Calculations on gaseous Bi(SH)⁺ (doublet, cation of: (sulfanyl)bismuth) with ωB97X-D3(BJ) yield a zero-point energy correction of 0.236 eV. Calculations on C_i in rhombohedral molybdenum disulphide with r2SCAN+rVV10 yield a Bader charge on C for defect charge state q = 0 of -1.12 e. With r2SCAN+rVV10//rev-vdW-DF2, we obtain for the reaction Ru(C6H6)(chd)* → Ru(C6H6)* + chd* on Ru(0001) precovered with 7.5 NH per nm² (1.59 nm² cell, chd: 1,3-cyclohexadiene) (remark: the same calculation in rev-vdW-DF2 missed its lab check on clean surfaces' barriers; the clean surface's value is doubtful; DFT didn't follow the whole path; it binds differently on the clean surface) a TS energy shift, covered minus clean surface, gas-referenced of 1.73 eV. Calculations on a Ga atom (bonded to 4 O; 3.14 Å from the defect) at interstitial H (charge +1; as a hydroxyl; nearest metals Ga at 2.4 Å, Ga at 2.4 Å, In at 2.9 Å, In at 3.1 Å and Ga at 3.1 Å) in amorphous In-Ga-Zn-O (In:Ga:Zn = 2:2:1) with LAK on r2SCAN geometries (remark: such values missed their lab check; a learned potential made the glass) yield a nuclear quadrupole coupling constant C_Q of ⁷¹Ga of 18.4 MHz. With PW6B95-D3(BJ)//ωB97X-D3(BJ), we obtain for the gas-phase insertion SiH(CH3)3 + SiH2 → CH3SiH2SiH(CH3)CH3 (remark: the same calculation in ωB97M-V missed its lab check on activation energies) a 298 K activation enthalpy for the singlet channel measured from the separated-reactant asymptote of 25.5 kJ mol⁻¹. With transition-state theory on optB88-vdW//r2SCAN+rVV10, we obtain for the reaction [C6H13S]* + Mo(CO)6 → [C6H13S]Mo(CO)5* + CO at a full inhibitor layer of hexanethiol (bound by HexSH → C6H13S* + ½ H2; 6.1 per nm²) on clean W(110) surface (supercell area 1.48 nm², p_gas = 10 Pa) (remark: not checked against measurements; a higher saddle may lie on the way; from a constrained structure, not a true saddle; other bonds change too; the separated products may be too high; the top may be a constrained point on the way into the layer; with estimated vibrations) a log10 of the net rate per site in s⁻¹ at 150 °C, ignoring competing reactions of -37.7, a log10 of the net rate per site in s⁻¹ at 250 °C, ignoring competing reactions of -31.0 and a log10 of the net rate per site in s⁻¹ at 350 °C, ignoring competing reactions of -26.4. Calculations on Al_Zn in zinc-blende ZnSe (space group F-43m) (charge +1, Td symmetry, atom: the defect's Al, with 4 Se as neighbours) with r2SCAN meta-GGA yield a largest principal self-force constant with all other atoms frozen of 10.4 eV/Å², an intermediate principal value of the onsite force-constant tensor Φii (all other atoms clamped) of 10.3 eV/Å² and a minimum principal value of the onsite force-constant tensor Φii (all other atoms clamped) of 10.3 eV/Å². With DFT (PBEsol), we obtain for wurtzite GaN with Y on 16.7% of the cation sites ((0001) film at -1% biaxial strain, one quasi-random Ga40Y8N48 cell) (remark: the same calculation in r2SCAN+rVV10 missed its lab check) an ε∞ perpendicular to c of 6.21 and a high-frequency dielectric constant parallel to the c axis of 6.39. With rev-vdW-DF2, we obtain for NO/θ-CuAl2(001), Al-terminated surface (periodic surface cell of 1.46 square nanometres) (remark: at best metastable in rev-vdW-DF2) a work function Φ at 0.7 nm⁻² of 4.41 eV and a Bader net charge per adsorbed species (mean) at 0.7/nm² of -2.28 e. With r2SCAN meta-GGA, we obtain for substitutional F on the O site in amorphous In-Ga-O (In:Ga = 3:1) (O site, d(O–Ga) = 1.84, 1.88 Å and d(O–In) = 2.18 Å in the pristine structure, EF = E_CBM, chemical potentials from ½F2 and ½O2) (remark: a learned potential made the glass; not checked against measurements; one site in one model) a formation energy at charge +1 of -0.66 eV. With rev-vdW-DF2, we obtain for MoO3_ads on molybdenum (321) a change in zero-point energy upon adsorption of 0.03 eV, a net atoms-in-molecules (AIM) charge of the adsorbate of -1.62 e, a Δφ on adsorption at 1.11 nm² per adsorbate of 0.17 eV and a highest harmonic vibrational frequency of the adsorbate of 678 cm⁻¹. With RPBE on rescaled r2SCAN geometries, we obtain for a free-standing 2.16 nm diameter [100] nanowire of Al3Sc (space group Pm-3m) (88 atoms per repeat, as Al66Sc22) (remark: this method missed its lab check on elements' work functions) a workfunction ϕ of 3.79 eV. Calculations on interstitial chromium within the layer of free-standing single-layer 2H-MoSe2 with HSE06 hybrid DFT (remark: the same atoms are lower as another defect; such values missed their lab check) yield a (+2/+1) level relative to the valence band maximum of -0.19 eV, a (+2/+1) level's depth below the conduction band minimum of 2.17 eV, a charge-state transition energy E(+2/+1) on the absolute vacuum scale of -5.91 eV, a (+1/0) level relative to the valence band maximum of 0.74 eV, a (+1/0) level's depth below the conduction band minimum of 1.24 eV and a charge-state transition energy E(+1/0) on the absolute vacuum scale of -4.98 eV. Calculations on a C dangling bond (backed by three Si) near the interface of SiO2 on the polar faces of 4H-SiC (0.8 Å into the 4H-SiC from interface 2, the C face, (000-1), of 4H-SiC against SiO2, total charge 0, reaction: C• + H2O → C-OH + H) with HISS + transition-state theory with a kT/h prefactor (remark: one path at one site in one model; the released atom ends up bonded, not free; an end point may not be fully relaxed; not checked against measurements) yield a log10 kr (s⁻¹, ZPE-corrected, T = 125 °C) of 1.8 and a log10 kr (s⁻¹, ZPE-corrected, T = 400 °C) of 6.6. With rev-vdW-DF2//r2SCAN+rVV10, we obtain for the initially bare monoclinic HfO2 (-111) surface at a HBr coverage of 1.5 nm⁻² (in-plane supercell area: 1.31 nm2) an E_vac(modified) − E_vac(unmodified), each relative to the potential deep in the slab of 0.15 eV. With RPBE, we obtain for hcp-Re symmetric tilt GB, GB plane (11-26), tilt axis [1-100] (remark: the same calculation in r2SCAN missed its lab check) an EGB of 1.519 J/m². Calculations on Si_i in amorphous Ta2N (inserted into the largest voids, then relaxed, average over sites) with r2SCAN meta-GGA (remark: not checked against measurements; a learned potential made the glass; the glass settled further at some sites) yield a heat of solution relative to bulk Si of -0.38 eV. Calculations on Ag_C in diamond (carbon) (charge state 0, 3 unpaired spins, defect concentration 1e20 cm⁻³) with PBEsol (partly with r2SCAN force constants) + T-matrix and Boltzmann transport (remark: the same calculation in r2SCAN missed its lab check; leaves out scattering by the defect's spin or reorientation; from a small supercell, whose images affect the defect strongly) yield a lattice contribution to the thermal conductivity at 200 K of 680 W/(m K), a lattice contribution to the thermal conductivity at 400 K of 475 W/(m K) and a lattice contribution to the thermal conductivity at 600 K of 417 W/(m K). Calculations on amorphous SiO2 (densified) containing one interstitial Li atom (charge: +1, configurational average over supercells) with r2SCAN meta-GGA (remark: the glass is a bond-switching model) yield an atoms-in-molecules charge of Li in the pre-migration state of 0.91 e, a total magnetization at the starting point of the migration path of 0 Bohr magnetons, a distance from Li to its nearest atom at the start of migration of 1.93 Å and an E_strain(IS) of the amorphous host, migration of 0.52 eV. With RPBE on r2SCAN geometries, we obtain for Rh on W's site in amorphous W50Si20N30 (mean over sites) (remark: not checked against measurements; a learned potential made the glass; other atoms move most in some hops; some hops don't start from their lowest state; sites were chosen for an easy hop of the host's atom) a vacancy exchange barrier with a neighboring W vacancy of 0.59 eV. Calculations on a C atom (bonded to O and 3 C; one of 4 alike) of gaseous tetrakis(tert-butoxo)tin (Sn(OtBu)4) (single molecule in vacuum) with RPBE ΔSCF on r2SCAN+rVV10 geometries yield a C 1s BE (vs. E_vac, one-point calibration to experiment) of 291.62 eV and a shift in C 1s core ionisation energy relative to carbon attached to 4 H in CH4 gas of 0.78 eV. Calculations on orthorhombic barium (space group Cmcm) (a < c < b) with PBEsol + Boltzmann transport with electron-phonon scattering (remark: the structure isn't fully relaxed; the lattice has imaginary phonons at 295 K in one or more functionals; the phonons aren't converged) yield a ρa(295 K), phonon-limited of 55.2 μΩ·cm, an electron-phonon resistivity at 295 K along [010] of 55.1 μΩ·cm, an electrical resistivity due to phonon scattering at 295 K, current along c of 81.6 μΩ·cm, a phonon-limited electrical resistivity at 295 K from the direction-averaged conductivity of 61.8 μΩ·cm and a carrier mean free path of the electrons at 295 K, as the ρλ product over the electron-phonon resistivity of 4.10 nm. With ωB97M-V//ωB97X-D3(BJ), we obtain for dissociative ionization of gaseous RhI by electron impact to give Rh + I⁺ + 2 e⁻ (remark: not checked against measurements; includes a large, rough spin-orbit shift; a ground state's spin is unsure; an atom's spin-orbit lowering may be too small) a thermochemical threshold Eth(0 K) of 13.06 eV. With DFT (PBEsol), we obtain for an anatase cell of 8 TiO2 units in which zinc replaces 1 of the titanium atoms and fluorine replaces 2 of the oxygen atoms (lowest-energy arrangement identified, zero stress, space group P-42m) (remark: not checked against measurements) a calculated Eg of 2.0 eV.